DFT results

According to r²SCAN+rVV10, MeCHO adsorbed on bare Cu2O(111) (coverage 0.81 per nm², intact) (remark: distant slab atoms move, so it may depend on the cell's size; the surface is metastable, as it has a lower form) has an adsorption energy (negative if bound) of -1.19 eV.
At the rev-vdW-DF2 level, SiH3OC(CH3)(CHC(CH3)(O)) surface species on Ni/Si-terminated NiSi(111) (remark: this method missed its lab check; a lower, chelated state may have been missed) shows an adsorption energy (negative if bound) of -2.13 eV and a formation energy (against CH4(g), H2O(g), SiH4(g) and H2(g)) of 3.02 eV.
According to rev-vdW-DF2//r²SCAN+rVV10, AlCl3 adsorbed on Br-terminated Si(100)-(2×1) with one Br per dimer atom (coverage 0.85 per nm², intact) (remark: not checked against measurements; counts from the monomer, though the vapour can be largely dimers) has an adsorption energy (negative if bound) of -0.46 eV.
According to ωB97M-V//r²SCAN+rVV10, SOCl2 adsorbed on hydroxylated monoclinic ZrO2(-111), with 4.5 bridging OH per nm² (coverage 0.75 per nm², intact) (remark: not checked against measurements; at best metastable, as a reacted form is lower in r2SCAN+rVV10) has an adsorption energy (negative if bound) of -0.98 eV.
At the r²SCAN+rVV10 level, Hf(OiPr)4 adsorbed on amorphous SiO2 with 4.1 Si-CH3 per nm² (coverage 0.34 per nm², intact) (remark: not checked against measurements; one small patch, and a learned potential made the glass; counts from the monomer, though the vapour can be largely dimers; at best metastable, as a reacted form is lower in r2SCAN+rVV10) shows an adsorption energy (negative if bound) of -0.95 eV.
At the HSE06-D3//r²SCAN+rVV10 level, BF3(ads) on surface-fluorinated wurtzite-structure ZnO(10-10) with 11.9 F per 100 Å² (coverage 0.75 per nm², intact) (remark: not checked against measurements; the surface is metastable, as it has a lower form) shows an adsorption energy (negative if bound) of -0.98 eV.
According to RPBE-D3//r²SCAN+rVV10, EtNH2 adsorbed on fluorinated α-Al2O3(0001), with 15.3 bridging F per nm² (coverage 0.73 per nm², intact) (remark: not checked against measurements) has an adsorption energy (negative if bound) of -0.27 eV.
According to rev-vdW-DF2//r²SCAN+rVV10, SF6 adsorbed on a free monolayer of WSe2 (coverage 0.66 per nm², intact) (remark: not checked against measurements) has an adsorption energy (negative if bound) of -0.18 eV.
According to ωB97M-V//r²SCAN+rVV10, W(NtBu)2(NMe2)2 adsorbed on Si0.5Ge0.5(100)-(2×1), with one H on each dimer atom (coverage 0.41 per nm², intact) (remark: not checked against measurements; one random arrangement of the alloy) has an adsorption energy (negative if bound) of -0.88 eV.
At the rev-vdW-DF2//r²SCAN+rVV10 level, H2 adsorbed on Ge(100)-(2×1), with one H on each dimer atom (coverage 0.78 per nm², intact) (remark: not checked against measurements) shows an adsorption energy (negative if bound) of -0.05 eV.
At the RPBE//rev-vdW-DF2 level, TaCl4 adsorbate on Al3Ta(110), Al-terminated (remark: the same calculation in rev-vdW-DF2 missed its lab check; the program warned about an electronic state) shows an adsorption energy (negative if bound) of -1.90 eV and a formation energy (against Ta(s), HCl(g) and H2(g)) of -4.28 eV.
According to optB88-vdW//rev-vdW-DF2, SiCl3I adsorbate on NiSi2(111), Si-terminated (remark: the same calculation in rev-vdW-DF2 missed its lab check) has an adsorption energy (negative if bound) of -0.62 eV and a formation energy (against HCl(g), SiH4(g), HI(g) and H2(g)) of -3.71 eV.
According to r²SCAN+rVV10, SiMe2Cl2 adsorbed on hydroxylated monoclinic HfO2(-111), with 2.3 terminal OH and 2.3 bridging OH per nm² (coverage 0.76 per nm², intact) (remark: not checked against measurements; partly dissociated, with a bond stretched by over 18%; at best metastable, as a reacted form is lower in r2SCAN+rVV10) has an adsorption energy (negative if bound) of -1.20 eV.
At the rev-vdW-DF2 level, CH3C(NH)NH2 on Co(0001) (remark: this method missed its lab check) shows an adsorption energy (negative if bound) of -1.53 eV and a formation energy (against CH4(g), NH3(g) and H2(g)) of 1.27 eV.
At the HSE06-D3//r²SCAN+rVV10 level, NH3 on the clean TiO2-terminated tetragonal SrTiO3(001) surface (coverage 0.83 per nm², intact) (remark: the real surface's reconstruction is left out) shows an adsorption energy (negative if bound) of -1.25 eV.
According to optB88-vdW//rev-vdW-DF2, Al(Me-amd)(CH3)2 adsorbed on Cu(111) (Me-amd: N,N'-dimethylacetamidinate) (remark: the same calculation in rev-vdW-DF2 missed its lab check) has an adsorption energy (negative if bound) of -1.07 eV and a formation energy (against Al(s), CH4(g), NH3(g) and H2(g)) of 3.23 eV.